Computed values

DFT (PBE) predicts that PbRuS4 in Cmmm has a density of 5.323 g/cm³, a ⟨d$_{NN}$⟩ of 2.416 Å, an a-axis length of 8.369 Å, a unit cell dimension b of 8.383 Å, a lattice parameter c of 3.882 Å and an average first-shell bond length around the S site of 2.576 Å.
DFT (PBEsol) gives Na4BrCl3 in Pm-3m an a-axis length of 5.683 Å, a density of 2.517 g/cm³, a ⟨d$_{NN}$⟩ of 2.841 Å, a shortest Br–neighbor distance in the first coordination shell of 2.841 Å and a longest Br bond length in the first coordination shell of 2.841 Å.
DFT (PBEsol) gives gallium phosphide in R$\bar{3}$m (+1% biaxial strain in the (11-20) plane) a minimum optical phonon frequency ω$_{min}$ at the Γ point (imaginary modes negative) of 71.50 cm^-1.
DFT (PBEsol) predicts that KHgSb in P63/mmc (remark: doubtful) has a VRH shear modulus G of 15.37 GPa, a Young's modulus E in the Hill approximation of 38.15 GPa, an elastic stiffness coefficient c$_{11}$ of 80.66 GPa, an elastic stiffness coefficient c$_{12}$ of 33.17 GPa, an elastic stiffness coefficient c$_{13}$ of 8.12 GPa and an elastic stiffness coefficient c$_{33}$ of 20.49 GPa.
DFT (PBE) gives FeRuCo$_{2}$Ni$_{2}$ in Pm (-1% uniaxial strain along [010]) an a-axis length of 4.423 Å, a unit cell dimension b of 2.512 Å, a lattice parameter c of 6.229 Å, a density of 9.409 g/cm³, a ⟨d$_{NN}$⟩ of 2.498 Å and a shortest Fe–neighbor distance in the first coordination shell of 2.512 Å.
rev-vdW-DF2 gives LiSn2SbBr8 in P4mm (remark: doubtful) a N(E) within ~0.4 eV of E$_{F}$ of 0.175 states/eV per atom.
rev-vdW-DF2 gives Sn$_{2}$CGe in Pm (remark: without LO-TO splitting) a top zone-centre optical mode of 807 cm^-1.
MS2 predicts that Sc2BiAlO6 in R3 has an electron band mass of 0.84 m₀.
rVV10 predicts that Pb$_{2}$Ga$_{2}$Te$_{5}$ in P$\bar{3}$m1 (remark: without LO-TO splitting) has a top zone-centre optical mode of 131 cm^-1.
WC predicts that TiTaAl$_{6}$ in C2/m has a N(E) within ~0.2 eV of E$_{F}$ of 0.320 states/eV per atom.
PET-OMat-S (machine-learned potential) gives ordered Sn$_{0.25}$Si$_{0.75}$C in P$\bar{4}$3m a VRH shear modulus G of 149.2 GPa, a Young's modulus E in the Hill approximation of 350.6 GPa, an elastic stiffness coefficient c$_{11}$ of 323.1 GPa, an elastic stiffness coefficient c$_{12}$ of 107.9 GPa, an elastic stiffness coefficient c$_{44}$ of 185.8 GPa and a Poisson's ratio (Hill) of 0.175.
DFT (PBEsol) predicts that Ga$_{3}$B$_{3}$N$_{5}$As in Cm (+0.8% uniaxial strain along [100]) has a longest N bond length in the first coordination shell of 1.847 Å and a mean transverse strain ε$_{trans}$ of -0.268 %.
DFT (PBE) gives Li$_{2}$SrGeS$_{4}$ in I$\bar{4}$2m an electron band mass of 0.42 m₀.
DFT (PBE) predicts that In2Ga2PSbAs2 in C2 has a heat of formation of -0.24 eV/atom.
DFT (r2SCAN) gives Ta$_{3}$W$_{2}$C$_{5}$ in R$\bar{3}$m (+1.5% biaxial strain in the (0001) plane) an a-axis length of 3.177 Å, a lattice parameter c of 37.94 Å, a density of 14.57 g/cm³, a ⟨d$_{NN}$⟩ of 2.216 Å, a shortest Ta–neighbor distance in the first coordination shell of 2.236 Å and a longest Ta bond length in the first coordination shell of 2.245 Å.
PBE+D3(BJ) gives W$_{2}$Re$_{2}$Se$_{7}$Te in Pm a V/N of 20.4 Å3/atom.
DFT (r2SCAN) gives a sheet of HfPtSe2Te2 a heat of formation of -0.80 eV/atom.
PBE0 gives C in Fd-3m a calculated E$_{g}$ (direct) of 7.757 eV. Measurements on it find a smallest direct gap of 7.4 eV (diamond, single crystal, 300 K, type IIa, optical).
rev-vdW-DF2 gives Ge$_{2}$Si$_{3}$C$_{3}$Sn$_{2}$ in R3m a V/N of 16.9 Å3/atom.
DFT (r2SCAN) predicts that TaWB$_{4}$ in P$\bar{6}$m2 (on the lattice of ZrWB4) has a N(E) within ~0.4 eV of E$_{F}$ of 0.250 states/eV per atom.
GFN1-xTB (tight binding) gives tungsten sulfoselenide in P$\bar{6}$m2 (-1.2% biaxial strain in the (0001) plane) an electron band mass of 0.74 m₀.
SCAN gives orthorhombic zinc germanium nitride (+4.5% shear strain between [001] and [010]) a calculated E$_{g}$ (direct) of 2.161 eV. In the lab, unstrained ZnGeN2 (Pna21) shows a band gap of 3.3 eV (approximate value).
DFT (r2SCAN) predicts that Mn$_{2}$HfO$_{4}$ in P4$_{1}$22 has a net magnetization of 0.00 μB/atom.
DFT (PBE) predicts that YB5C in P4mm has a density of 3.855 g/cm³, a ⟨d$_{NN}$⟩ of 1.766 Å, an a-axis length of 4.148 Å, a lattice parameter c of 3.879 Å and an average Y-site bond length (24 nearest neighbors) of 2.993 Å.